First-principles data

crystal, symmetry, system, theory, remark, result, observed
FeCo4Ga3, R-3m, -1% isotropic strain within the (0001) plane, r2SCAN meta-GGA, -, density of states within about 0.2 eV of the Fermi level 0.442 states/eV per atom; spin polarisation near the Fermi level 12.72 %; largest spin moment on one atom 2.932 μB, -
U2N2Te, I4/mmm, +3.6% [100]/[001] shear strain, BEEF-vdW, -, density of states within about 0.2 eV of the Fermi level 1.198 states/eV per atom; spin polarisation near the Fermi level 99.90 %; largest spin moment on one atom 1.952 μB, -
CaLiGa3, I-4m2, uniaxial strain ε = -1.5% along [100], HSE06 hybrid DFT, -, "density of states within about 0.2 eV of the Fermi level 0.331 states/eV per atom; energy relative to the unstrained cell 0.547 meV/atom; uniaxial stress, positive in tension -0.716 GPa", -
TaAl, P4/mmm, keeping the TaRu lattice, r2SCAN+SOC, -, density of states within about 0.2 eV of the Fermi level 0.641 states/eV per atom, -
W2CoAg, Pmm2, at 4 GPa, DFT-LDA, -, density of states within about 0.2 eV of the Fermi level 0.822 states/eV per atom; mean Fermi velocity 3.285 10⁵ m/s, -
delafossite PtCoO2, -, -, r2SCAN meta-GGA, -, density of states within about 0.2 eV of the Fermi level 0.118 states/eV per atom, -
HfNi3, Pmmn, -, HSE06 hybrid DFT, -, density of states within about 0.2 eV of the Fermi level 0.283 states/eV per atom; shear modulus (Hill average) 76.98 GPa; Young's modulus (Hill average) 203.4 GPa; Poisson's ratio (Hill average) 0.322; longitudinal speed of sound in a polycrystal 5.028 km/s; transverse speed of sound in a polycrystal 2.579 km/s, -
1T-HfTe2, P-3m1, -2.4% biaxial strain in the (0001) plane, r2SCAN meta-GGA, -, density of states within about 0.2 eV of the Fermi level 0.234 states/eV per atom; mean Fermi velocity 4.758 10⁵ m/s, -
NaMnAs, P4/nmm, pressure: 4.5 GPa, DFT-LDA, -, density of states within about 0.2 eV of the Fermi level 0.525 states/eV per atom; spin polarisation near the Fermi level 10.90 %; largest spin moment on one atom 1.476 μB, "NaMnAs (PbFCl type, P4/nmm) at ambient pressure: ordered moment 4.01 μB (for Mn, extrapolated to 0 K)"
Hf5Mn4Cu, P4/mmm, uniaxial strain ε = +2.4% along [110], HSE06 hybrid DFT, -, density of states within about 0.2 eV of the Fermi level 0.365 states/eV per atom; spin polarisation near the Fermi level -20.06 %; largest spin moment on one atom 1.264 μB, -
CeCu2Si2, I4/mmm, -, GGA-PBEsol, -, density of states within about 0.2 eV of the Fermi level 1.309 states/eV per atom, -
MgLa2, I4/mmm, -, HSE06 hybrid DFT, -, density of states within about 0.2 eV of the Fermi level 1.065 states/eV per atom; mean Fermi velocity 2.726 10⁵ m/s; shear modulus (Hill average) 17.20 GPa; Young's modulus (Hill average) 42.48 GPa; elastic constant C11 47.92 GPa; elastic constant C12 20.59 GPa, -
TiRu2Al5, Pmmm, -, rMS-RPBEl, -, density of states within about 0.2 eV of the Fermi level 0.310 states/eV per atom, -
Cu2Ag7, P-31m, pressure: 6 GPa, r2SCAN+D4, -, density of states within about 0.2 eV of the Fermi level 0.221 states/eV per atom, -
AgCuZn4, C2/m, -4.5% biaxial strain in the (100) plane, HSE06 hybrid DFT, doubtful: it relaxed to a cell whose proportions differ from the given one's by over 8%, "density of states within about 0.2 eV of the Fermi level 0.185 states/eV per atom; energy relative to the unstrained cell 11.58 meV/atom; mean in-plane stress, positive in tension -1.901 GPa", -
PtCu5Al4, P3m1, -, HSE06 hybrid DFT, doubtful, density of states within about 0.2 eV of the Fermi level 0.243 states/eV per atom, -
B19 WIr, Pmma, +3.38% shear strain between [001] and [100], HSE06 hybrid DFT, -, density of states within about 0.2 eV of the Fermi level 0.482 states/eV per atom; mean Fermi velocity 6.459 10⁵ m/s, -
AgCo3Al4, P4/mmm, -, MS-B86bl, -, density of states within about 0.2 eV of the Fermi level 0.440 states/eV per atom, -
TiNb2NiCu6, P4mm, -, DFT-LDA, -, density of states within about 0.2 eV of the Fermi level 0.800 states/eV per atom, -
VTi2Si2C5, P3m1, +3% isotropic strain within the (11-20) plane, r2SCAN meta-GGA, -, density of states within about 0.2 eV of the Fermi level 0.358 states/eV per atom; spin polarisation near the Fermi level 59.37 %; largest spin moment on one atom 0.594 μB, -
ordered Hf0.2Ti0.8N, Immm, -, GGA-PBEsol, -, density of states within about 0.2 eV of the Fermi level 0.396 states/eV per atom, -
Ru2Al3, I4/mmm, -, GGA-PBEsol, "doubtful: the average over energy may be far from the value at the Fermi level itself, and can even change the other way", density of states within about 0.2 eV of the Fermi level 0.266 states/eV per atom, -
Ag7Cd, Fm-3m, on the lattice of Ag7In, r2SCAN meta-GGA, -, density of states within about 0.2 eV of the Fermi level 0.285 states/eV per atom; elastic constant C12 88.09 GPa, -
Y2CoMnCSi2, Cm, uniaxial strain ε = -3% along [001], AM05, -, density of states within about 0.2 eV of the Fermi level 0.401 states/eV per atom, -